| Crystal | Space group | System | Method | Remark | Result |
|---|---|---|---|---|---|
| 1T-platinum diselenide | No. 164 | - | LDA | doubtful | density of states within about 0.2 eV of the Fermi energy 0.248 states/eV per atom; Fermi velocity averaged over the Fermi surface 4.410 10⁵ m/s |
| zirconium palladium selenide ZrPdSe4 | No. 10 | +2.4% uniaxial strain along [001] | r²SCAN+rVV10 | - | density of states within about 0.2 eV of the Fermi energy 0.195 states/eV per atom |
| cobalt platinum silicide CoPt3Si4 | No. 6 | +1.5% biaxial strain in the (001) plane, other dimensions held | PBEsol | - | density of states within about 0.2 eV of the Fermi energy 0.275 states/eV per atom; E(ε) − E(0) 8.864 meV/atom; mean biaxial stress (tension positive) 6.549 GPa |
| cobalt platinum nickel silicide Co2PtNiSi4 | No. 6 | at 4.5 GPa | PBE | - | density of states within about 0.2 eV of the Fermi energy 0.310 states/eV per atom |
| CdMg2Bi2 intermetallic | No. 164 | - | LDA | - | density of states within about 0.2 eV of the Fermi energy 0.306 states/eV per atom |
| Co2Ni2SiGe | P-6m2 | at 4 GPa | PBE | - | density of states within about 0.2 eV of the Fermi energy 0.723 states/eV per atom |
| gold thallium telluride AuTlTe2 | No. 119 | - | r2SCAN | - | density of states within about 0.2 eV of the Fermi energy 0.575 states/eV per atom; Fermi velocity averaged over the Fermi surface 5.652 10⁵ m/s |
| ZnGa2 intermetallic | No. 123 | - | PBEsol | doubtful | density of states within about 0.2 eV of the Fermi energy 0.288 states/eV per atom; Fermi velocity averaged over the Fermi surface 13.08 10⁵ m/s |
| Ta5Al2C3 | R-3m | - | optB88-vdW | - | density of states within about 0.2 eV of the Fermi energy 0.196 states/eV per atom |
| SiC | Cm | - | PW91 | - | density of states within about 0.2 eV of the Fermi energy 0.147 states/eV per atom |
| NiAs-type nickel(II) sulfide | - | -1.2% biaxial strain in the (11-20) plane | r2SCAN | - | density of states within about 0.2 eV of the Fermi energy 0.579 states/eV per atom |
| potassium gadolinium chromium oxide KGdCr2O6 | No. 123 | -1.5% biaxial strain in the (001) plane | PBE | - | density of states within about 0.2 eV of the Fermi energy 0.538 states/eV per atom; DOS spin polarization near E_F 99.97 %; largest local magnetic moment (spin contribution) 6.792 μB; E(ε) − E(0) 5.209 meV/atom; mean biaxial stress (tension positive) -4.120 GPa |